DFT results

Crystal & System & Theory & Remark & Molecular adsorption energy (negative if bound) [eV] \\
\hline
bare cubic TaN(100), distorted & HfI4 adsorbed, 1.54 nm² cell & rev-vdW-DF2//r2SCAN+rVV10 & not checked against measurements; a structure isn't fully relaxed; its electronic state is in doubt; the ideal slab's distortion is peculiar to this cell & -4.04 \\
clean Ru(0001) surface & trimethylaluminium adsorbed on a full inhibitor layer of acetic acid (bound by AcOH → C2H3O2* + ½ H2; 7.6 per nm²), slab cell with a surface area of 1.57 nm² & optB88-vdW//r2SCAN+rVV10 & not checked against measurements; the inhibitors move aside, over an unknown barrier & -0.77 \\
clean Cu(111) surface & (diisopropylamino)silane adsorbed on a full inhibitor layer of butanethiol (bound by BuSH → C4H9S* + ½ H2; 6.1 per nm²), less one molecule per cell,, slab cell with a surface area of 1.48 nm² & r2SCAN+rVV10 & not checked against measurements & -0.54 \\
amorphous Si$_{3}$N$_{4}$ with surface densities of 4.3 NH$_{2}$ and 4.3 NH per nm² & tricarbonyl(trimethylenemethane)ruthenium adsorbed on a full inhibitor layer of benzoic acid (bound by PhCOOH + NH2* → C7H5O2* + NH3; 4.3 per nm²), less one molecule per cell,, slab cell with a surface area of 1.16 nm² & optB88-vdW//r2SCAN+rVV10 & not checked against measurements; one patch of a glass that a learned potential made; the slab has a lower form & -0.75 \\
bare TiN(100) slab & tetrakis(dimethylamido)hafnium adsorbed on a full inhibitor layer of butanethiol (bound by BuSH → C4H9S* + ½ H2; 5.6 per nm²), slab cell with a surface area of 1.78 nm² & rev-vdW-DF2//r2SCAN+rVV10 & not checked against measurements; its electronic state is in doubt; the reference layer relaxed to a lower form & -0.48 \\
a-Al$_{2}$O$_{3}$ slab with 7.2 surface OH per nm² & MoO2Cl2 adsorbed on a full inhibitor layer of dichlorodimethylsilane (bound by SiMe2Cl2 + H* → SiC2H6Cl* + HCl; 3.6 per nm²), slab cell with a surface area of 1.11 nm² & HSE06-D3(BJ)//r2SCAN+rVV10 & not checked against measurements; one patch of a glass that a learned potential made; the slab has a lower form & -0.54 \\
a-SiO$_{2}$ slab with 4.1 surface OH per nm² & MoOF4 adsorbed, slab cell with a surface area of 1.45 nm² & ωB97M-V//r2SCAN+rVV10 & not checked against measurements; one patch of a glass that a learned potential made; the slab has a lower form & -1.02 \\
hydroxylated monoclinic ZrO2(-111), with 4.5 bridging OH per nm² & bis(cyclopentadienyl)dimethylhafnium adsorbed, 1.33 nm² cell & optB88-vdW//r2SCAN+rVV10 & not checked against measurements; includes a rearrangement of the surface & -1.14 \\
clean W(110) surface & tricarbonyl(trimethylenemethane)ruthenium adsorbed on a full inhibitor layer of 3-hexyne (bound by hexyne → C6H9* + ½ H2; 3.4 per nm²), slab cell with a surface area of 1.48 nm² & r2SCAN+rVV10 & not checked against measurements & -0.50 \\
Si(100)-(2×1) with two H per dimer, one on each dimer atom & TiI4 adsorbed, slab cell with a surface area of 1.18 nm² & rev-vdW-DF2//r2SCAN+rVV10 & not checked against measurements & -0.46 \\
a-HfO$_{2}$ slab with 6.7 surface OH per nm² & HfCl4 adsorbed, slab cell with a surface area of 1.19 nm² & r2SCAN+rVV10 & not checked against measurements; one patch of a glass that a learned potential made & -2.85 \\
clean Mo(110) surface & MoCl5 adsorbed on a full inhibitor layer of 1-hexyne (bound by BuCCH → C6H9* + ½ H2; 5.9 per nm²), less one molecule per cell,, slab cell with a surface area of 1.54 nm² & optB88-vdW//r2SCAN+rVV10 & not checked against measurements; it binds more strongly between the inhibitors; the adsorbed precursor is ionized, so this holds only at about one per cell & -1.35 \\
Cu$_{2}$O(100) with bridging OH at an areal density of 5.6/nm², standing in for copper's native oxide & butanethiol adsorbed, slab cell with a surface area of 1.43 nm² & r2SCAN+rVV10 & not checked against measurements & -0.78 \\
a-Ta$_{2}$O$_{5}$ slab with 4.7 surface OH per nm² & bis(cyclopentadienyl)ruthenium adsorbed, slab cell with a surface area of 1.27 nm² & rev-vdW-DF2//r2SCAN+rVV10 & not checked against measurements; one patch of a glass that a learned potential made; the slab has a lower form & -0.96 \\
AlN(0001) slab in which three of every four top aluminum atoms carry NH$_{2}$ and the fourth carries NH$_{3}$ & MoF6 adsorbed, slab cell with a surface area of 1.00 nm² & rev-vdW-DF2//r2SCAN+rVV10 & not checked against measurements; includes a surface proton's move; the polar slab has an unscreened field & -1.18 \\
disordered RuO2 layer on Ru(0001), with 3.8 OH per nm² (a model of ruthenium's native oxide) & pyridine adsorbed, 1.57 nm² cell & optB88-vdW//r2SCAN+rVV10 & not checked against measurements; includes a rearrangement of the surface; its electronic state is in doubt; one patch of a glass that a learned potential made & -1.50 \\